one-shot HSE06 on r²SCAN+rVV10 orbitals and geometries predicts that a free-standing (101) slab of tetragonal (P42/nmc) HfO<sub>2</sub> with 5 cation layers (+1.5% biaxially strained bare slab, indexed to a 3.6 × 3.6 × 5.2 Å cell) (remark: not checked against measurements; it may have no barrier to the lower form; only metastable; the k-mesh can miss a band edge) has an ionisation energy (mean of both faces) of 7.88 eV, an electron affinity (mean of both faces) of 2.01 eV and a computed band gap (counting any surface states) of 5.87 eV.
one-shot HSE06 on r²SCAN+rVV10 orbitals and geometries predicts that an isolated slab with 6 metal-atom layers built from bulk ferroelectric Pca21 Hf<sub>0.5</sub>Zr<sub>0.5</sub>O<sub>2</sub> in the (010) orientation (polar axis c, Hf and Zr in alternate planes, with 1 × (3 O replaced by 2 N) on each face per 27 Å² cell) (remark: not checked against measurements; the k-mesh can miss a band edge) has an ionisation energy (face with the higher vacuum level) of 7.12 eV, an ionisation energy (face with the lower vacuum level) of 5.74 eV, an electron affinity (face with the higher vacuum level) of 3.80 eV, an electron affinity (face with the lower vacuum level) of 2.41 eV and a computed band gap (counting any surface states) of 3.33 eV.
one-shot HSE06 on r²SCAN+rVV10 orbitals and geometries predicts that an unsupported (001) nanosheet comprising 6 cationic layers of m-ZrO<sub>2</sub> (P21/c) (surface loading of 2 HCl for every 27 Å² of each face) (remark: not checked against measurements; sensitive to the arrangement of H; the k-mesh can miss a band edge) has an ionisation energy (mean of both faces) of 8.80 eV, an electron affinity (mean of both faces) of 4.27 eV and a computed band gap (counting any surface states) of 4.54 eV.